First-principles data

* AlB2-type titanium diboride (space group #191): PBE (remark: doubtful) intraband plasma frequency ωp (E ∥ c) 3.382 eV